La2NiCuGe2 (11-20) (P-6m2, No. 187) (4.2 Å thick) was studied in HISS+SOC, where its workfunction equals 3.78 eV. Within DFT-r2SCAN, the (10-10) surface of MgCN2 (R-3m) (5.6 Å film) (remark: doubtful: the cells may differ in a second way, such as a distortion that only some of them made, so their differences needn't come from the stated change) is found to have a surface energy σ of 1.20 J/m^2.